Computed values

Q: What does PET-OMat-S (machine-learned potential) give for TiMn₂O₆ (space group P3̄1m) (remark: not the ground state)?
A: The bulk modulus is 207 GPa.

Task: estimate the GGA-PBEsol result for the (0001) surface of Bi2S3 (space group R-3c) (9.3 Å film).
Answer: ionization potential 4.77 eV

Q: What does GGA-PBEsol give for Zr6Co6Li2Ni (space group Immm)?
A: The formation energy is -0.24 eV per atom.

Q: What does r²SCAN give for HfZrSbAs (space group P6̄m2)?
A: The formation energy is -1.04 eV per atom.

Q: What does r²SCAN give for the (311) surface of L12 Pt3In (space group Pm-3m) (6.0 Å film)?
A: The work function is 4.92 eV.

Q: What does r²SCAN give for a neutral O interstitial in CrNiGe (space group Cmcm) (24-atom cell)?
A: The density of states within about 0.4 eV of the Fermi level is 0.462 states/eV per atom, the net spin moment of the cell is 0.022 μB and the largest spin moment on one atom is 3.124 μB.

Task: estimate the MS0 result for a neutral Sb vacancy (site 4 of 4) in In3AsSb2 (space group P3m1) (36-atom cell, from the pure elements) (remark: doubtful: it includes the strain energy of another functional's geometry).
Answer: formation energy 2.38 eV

Task: estimate the optB86b-vdW result for Rh₅Co₇ (space group P3m1).
Answer: density of states within about 0.4 eV of the Fermi level 1.267 states/eV per atom, spin polarisation near the Fermi level -13.86 % and largest spin moment on one atom 1.856 μB

Task: estimate the r²SCAN result for neutral interstitial H (Hᵢ) in Sc₇GaN₈ (space group C2/m) (32-atom simulation cell).
Answer: largest shift of a host atom 0.240 Å

Q: What does HSE give for a two-dimensional crystal of Zr₂VSe₆ (remark: doubtful: the run may have ended in a false, metastable or unconverged electronic or spin state)?
A: The work function is 5.49 eV.

Task: estimate the r2SCAN+D3(BJ) result for the (100) surface of BaIrSnGe (space group P4/nmm) (10.5 Å film).
Answer: calculated band gap 0.00 eV

Q: What does optB88-vdW give for an I dopant on a Se site (I_Se) (site 1 of 4) in TaSe₂ (tantalum diselenide) (space group P6̄m2) (sublattice concentration 1/24) (remark: doubtful: it includes the strain energy of another functional's geometry)?
A: The substitution energy is 0.18 eV.

Task: estimate the HSE result for a (0 1 0)-oriented Ga₂Al₃P₃Sb₂ surface (space group Imm2) (10.1 Å thick film).
Answer: ionization potential 5.11 eV

Task: estimate the rVV10 result for P substituting for Se in Mo2SeTe3 (space group P2/m) (1 in 4) (remark: doubtful).
Answer: net spin moment of the cell 0.294 μB and largest spin moment on one atom 0.042 μB

Q: What does r²SCAN give for a neutral Ba interstitial in BaLaFeO4 (space group I4mm) (35-atom cell)?
A: The largest shift of a host atom is 0.622 Å.

Q: What does GGA-PBEsol give for Rb₅CuBiSb (space group R3m)?
A: The hole mass (harmonic mean over directions) is 1.064 m_e, the shear modulus (Hill average) is 4.78 GPa, the Young's modulus (Hill average) is 12.91 GPa, the highest zone-centre vibration of the computed cell is 228.1 cm⁻¹, the energy of mixing from Rb5CuSb2 and Rb5CuBi2 in the R-3m structure is 0.513 meV/atom and the Poisson's ratio (Hill average) is 0.351.

Task: estimate the EAM (force field) result for a (0 0 1)-oriented FeCo₂ surface (space group C2/m) (7.9 Å thick film).
Answer: surface energy 2.28 J/m²

Task: estimate the GGA-PBEsol result for Pt substituting for Pd in Ca2Pd2Cu (space group C2/m) (1 in 12) (remark: doubtful: it relaxed to a cell whose proportions differ from the given one's by over 8%).
Answer: density of states within about 0.4 eV of the Fermi level 0.366 states/eV per atom

Task: estimate the HSEsol+SOC result for a (101̄0) slab of Ca₃IrAl₃Si₂ (~12 Å thick, indexed on the ordered crystal's axes, outermost Ca replaced by Sr).
Answer: work function 2.48 eV

Task: estimate the GGA-PBEsol result for a (1 0 1)-oriented Hf₅Ru₄In surface (space group P4/mmm) (9.4 Å thick film).
Answer: surface energy 2.59 J/m²

Task: estimate the r2SCAN-L result for a Hf dopant on a vanadium site (Hf_V) (site 1 of 2) in Ta₃NbV₂C₆ (space group P4mm) (sublattice concentration 1/8) (remark: doubtful: it includes the strain energy of another functional's geometry).
Answer: substitution energy -1.30 eV

Task: estimate the GGA-PBEsol result for Cu substituting for Ca in orthorhombic CaTiO3 (space group Pnma) (1 in 8).
Answer: net spin moment of the cell 1 μB and largest spin moment on one atom 0.568 μB

Q: What does GGA-PBEsol give for V₁₂AuSi₃ (space group Pmmm)?
A: The density of states within about 0.4 eV of the Fermi level is 1.199 states/eV per atom.

Task: estimate the SevenNet-0 (machine-learned potential) result for Rb₂ZrBr₆ (space group Fm3̄m).
Answer: volume 36.8 Å³ per atom